DFT results

| formula | case | functional | remark | workfunction [eV] |
|---|---|---|---|---|
| orthorhombic FeB4(010) | 10.5 Å thin film | r²SCAN | - | 5.86 |
| Al2 Au2 Cu3 | (001)-oriented film, ~13 Å thick, indexed on the ordered crystal's axes, outermost Al replaced by In | HSE | doubtful | 4.15 |